First-principles data

| formula | symmetry | functional | computed E_g^dir (with SOC) [eV] |
|---|---|---|---|
| LaH2I | R-3m | r²SCAN+rVV10 | 2.93 |
| TlAgICl | P3m1 | r²SCAN+rVV10 | 2.26 |
| TlBeBr3 | C2/m | r²SCAN+rVV10 | 3.57 |
| Sr2ZnWO6 | P21/c | r²SCAN | 3.44 |
| Bi2ScS4Br | C2/m | r²SCAN+rVV10 | 1.63 |
| AgGaTeSe | Cc | r²SCAN+rVV10 | 0.69 |